Computed values

crystal; symmetry; system; functional; remark; highest phonon wavenumber at q = 0 (without LO–TO splitting) [cm⁻¹]
Co2GeSi; P21; +2.4% uniaxial strain along [001], other dimensions held; r²SCAN; without LO-TO splitting; 411
tetragonal Al2CuNi2Pt; P4mm; -; PET-OMat-S (machine-learned potential); without LO-TO splitting; 334
trigonal MoW2S6; P3m1; +1.5% biaxial strain in the (0001) plane; r2SCAN+D3(BJ); without LO-TO splitting; 467
LiCaAgAl; F-43m; at 10 GPa; PBE; without LO-TO splitting; 361
PbSnS2; R-3m; on the lattice of PbSnSe2; PET-OMAD-S (machine-learned potential); without LO-TO splitting; 198
PtZrS2Se2; -; nanosheet, -0.75% biaxial strain in its plane; GFN1-xTB (tight binding); "doubtful: the cells may differ in a second way, such as a distortion that only some of them made, so their differences needn't come from the stated change; without LO-TO splitting"; 357
tetragonal lanthanum copper oxyselenide (LaCuOSe); P4/nmm; +2% biaxial strain in the (001) plane, other dimensions held; PBE; without LO-TO splitting; 404
tetragonal ordered Sc0.5In0.5N; P-4m2; -; PET-OMat-S+D3(BJ) (machine-learned potential); without LO-TO splitting; 583